First-principles data

| formula | symmetry | case | method | remark | result |
|---|---|---|---|---|---|
| InSr2F7 | P2_1/c, No. 14 | holes | r²SCAN + spin-orbit coupling | The holes are so heavy that they may hop rather than move in bands, which the calculation assumes | Seebeck coefficient at 900 K (doping 1e+18 per cm³) 912 μV/K; Seebeck coefficient at 900 K (doping 1e+19 per cm³) 714 μV/K; Seebeck coefficient at 900 K (doping 1e+20 per cm³) 516 μV/K; Seebeck coefficient at 900 K (doping 1e+21 per cm³) 318 μV/K |
| CaTiF6 | Fm-3m | holes | HSE06 + spin-orbit coupling | The holes are so heavy that they may hop rather than move in bands, which the calculation assumes | Seebeck coefficient at 900 K (doping 1e+18 per cm³) 904 μV/K; Seebeck coefficient at 900 K (doping 1e+19 per cm³) 706 μV/K; Seebeck coefficient at 900 K (doping 1e+20 per cm³) 508 μV/K; Seebeck coefficient at 900 K (doping 1e+21 per cm³) 308 μV/K |
| Ca3AsP | P2_1/c, No. 14 | holes | HSE06 + spin-orbit coupling | - | Seebeck coefficient at 900 K (doping 1e+18 per cm³) 704 μV/K; Seebeck coefficient at 900 K (doping 1e+19 per cm³) 506 μV/K; Seebeck coefficient at 900 K (doping 1e+20 per cm³) 313 μV/K; Seebeck coefficient at 900 K (doping 1e+21 per cm³) 148 μV/K |
| wurtzite-stannite HgCu2SiSe4 | - | holes | HSE06 + spin-orbit coupling | - | Seebeck coefficient at 900 K (doping 1e+18 per cm³) 660 μV/K; Seebeck coefficient at 900 K (doping 1e+19 per cm³) 490 μV/K; Seebeck coefficient at 900 K (doping 1e+20 per cm³) 299 μV/K; Seebeck coefficient at 900 K (doping 1e+21 per cm³) 136 μV/K |
| rock-salt CsH | Fm-3m | electrons | HSE06 + spin-orbit coupling | - | Seebeck coefficient at 900 K (doping 1e+18 per cm³) -657 μV/K; Seebeck coefficient at 900 K (doping 1e+19 per cm³) -459 μV/K; Seebeck coefficient at 900 K (doping 1e+20 per cm³) -265 μV/K; Seebeck coefficient at 900 K (doping 1e+21 per cm³) -101 μV/K |
| Zn(HSeO3)2·2H2O | P2_1/c, No. 14 | holes | r²SCAN + spin-orbit coupling | The holes are so heavy that they may hop rather than move in bands, which the calculation assumes | Seebeck coefficient at 900 K (doping 1e+18 per cm³) 864 μV/K; Seebeck coefficient at 900 K (doping 1e+19 per cm³) 666 μV/K; Seebeck coefficient at 900 K (doping 1e+20 per cm³) 468 μV/K; Seebeck coefficient at 900 K (doping 1e+21 per cm³) 269 μV/K |
| NaAlGe | P4/nmm | holes | HSE06 + spin-orbit coupling | - | Seebeck coefficient at 900 K (doping 1e+18 per cm³) 53 μV/K; Seebeck coefficient at 900 K (doping 1e+19 per cm³) 54 μV/K; Seebeck coefficient at 900 K (doping 1e+20 per cm³) 63 μV/K; Seebeck coefficient at 900 K (doping 1e+21 per cm³) 72 μV/K |
| Ta2Ba2O7 | Imma, No. 74 | holes | r²SCAN + spin-orbit coupling | - | Seebeck coefficient at 900 K (doping 1e+18 per cm³) 792 μV/K; Seebeck coefficient at 900 K (doping 1e+19 per cm³) 594 μV/K; Seebeck coefficient at 900 K (doping 1e+20 per cm³) 396 μV/K; Seebeck coefficient at 900 K (doping 1e+21 per cm³) 202 μV/K |
| PbCl2-type ThS2 | Pnma | holes | HSE06 + spin-orbit coupling | - | Seebeck coefficient at 900 K (doping 1e+18 per cm³) 692 μV/K; Seebeck coefficient at 900 K (doping 1e+19 per cm³) 495 μV/K; Seebeck coefficient at 900 K (doping 1e+20 per cm³) 306 μV/K; Seebeck coefficient at 900 K (doping 1e+21 per cm³) 141 μV/K |
| BN (boron nitride) | Fmm2, No. 42 | holes | HSE06 + spin-orbit coupling | - | Seebeck coefficient at 900 K (doping 1e+18 per cm³) 712 μV/K; Seebeck coefficient at 900 K (doping 1e+19 per cm³) 514 μV/K; Seebeck coefficient at 900 K (doping 1e+20 per cm³) 319 μV/K; Seebeck coefficient at 900 K (doping 1e+21 per cm³) 151 μV/K |
| SnSrSe2 | Cm, No. 8 | electrons | HSE06 + spin-orbit coupling | - | Seebeck coefficient at 900 K (doping 1e+18 per cm³) -336 μV/K; Seebeck coefficient at 900 K (doping 1e+19 per cm³) -322 μV/K; Seebeck coefficient at 900 K (doping 1e+20 per cm³) -155 μV/K |
| Sr2ZnO3 | Pnma | holes | r²SCAN + spin-orbit coupling | - | Seebeck coefficient at 900 K (doping 1e+18 per cm³) 839 μV/K; Seebeck coefficient at 900 K (doping 1e+19 per cm³) 641 μV/K; Seebeck coefficient at 900 K (doping 1e+20 per cm³) 443 μV/K; Seebeck coefficient at 900 K (doping 1e+21 per cm³) 251 μV/K |
| TlSe-type indium monotelluride | - | electrons | HSE06 + spin-orbit coupling | - | Seebeck coefficient at 900 K (doping 1e+18 per cm³) -73 μV/K; Seebeck coefficient at 900 K (doping 1e+19 per cm³) -119 μV/K; Seebeck coefficient at 900 K (doping 1e+20 per cm³) -211 μV/K; Seebeck coefficient at 900 K (doping 1e+21 per cm³) -91 μV/K |
| Al2La6GeS14 | P3, No. 143 | electrons | r²SCAN + spin-orbit coupling | - | Seebeck coefficient at 900 K (doping 1e+18 per cm³) -736 μV/K; Seebeck coefficient at 900 K (doping 1e+19 per cm³) -537 μV/K; Seebeck coefficient at 900 K (doping 1e+20 per cm³) -338 μV/K; Seebeck coefficient at 900 K (doping 1e+21 per cm³) -132 μV/K |
| C10H14CuIS2 | C2/m | holes | HSE06 + spin-orbit coupling | The holes are so heavy that they may hop rather than move in bands, which the calculation assumes | Seebeck coefficient at 900 K (doping 1e+18 per cm³) 721 μV/K; Seebeck coefficient at 900 K (doping 1e+19 per cm³) 523 μV/K; Seebeck coefficient at 900 K (doping 1e+20 per cm³) 323 μV/K; Seebeck coefficient at 900 K (doping 1e+21 per cm³) 112 μV/K |
| BaBiO4B | Pnma, No. 62 | holes | r²SCAN + spin-orbit coupling | The holes are so heavy that they may hop rather than move in bands, which the calculation assumes | Seebeck coefficient at 900 K (doping 1e+18 per cm³) 857 μV/K; Seebeck coefficient at 900 K (doping 1e+19 per cm³) 659 μV/K; Seebeck coefficient at 900 K (doping 1e+20 per cm³) 460 μV/K; Seebeck coefficient at 900 K (doping 1e+21 per cm³) 262 μV/K |